First-principles data

r²SCAN+rVV10 predicts that KS9 (P21) has an E$_f$ of -0.22 eV/atom.